Simulation summary

| Compound | Symmetry | Functional | Theoretical E_g [eV] |
|---|---|---|---|
| NaCu5As2S8 | Pm | DFT-r2SCAN | 0.21 |
| orthorhombic GaKO2 | Pbca | DFT-HSE06 | 4.98 |
| rhombohedral GaSi2As | R3m | DFT-HSE06 | 1.29 |
| rhombohedral ZrHfCa2O6 | R3 | G0W0 with spin-orbit coupling | 7.38 |
| KMg6AlGe3O13(OH)F | P-1 | DFT-HSE06 | 5.08 |
| tetragonal Hf2Be3O7 | P-421m | DD-r²SCANH with spin-orbit coupling | 6.67 |
| trigonal ZnMgCaAs2 | P3m1 | DFT-HSE06 | 1.51 |
| SnSi2Se4S2 | Ibam | DFT-HSE06 | 2.73 |
| monoclinic In2GeTe6 | C2/c | DFT-HSE06 | 1.25 |
| trigonal Ga8Mn9S20 | P3m1 | DFT-HSE06 | 1.30 |
| monoclinic SnZnCu2Te2Se2 | C2 | DFT-HSE06 | 0.60 |
| ThSiC2 | P21/c | DFT-r2SCAN | 1.21 |
| tetragonal GaGe2Bi | I-42d | r²SCAN+rVV10 | 0.00 |
| monoclinic WCrSr2O6 | C2/m | DFT-HSE06 | 0.00 |
| tetragonal Al6GaSb7 | I-4m2 | DFT-HSE06 | 1.59 |
| monoclinic IrAlCl6 | P2/c | r²SCAN+rVV10 | 2.50 |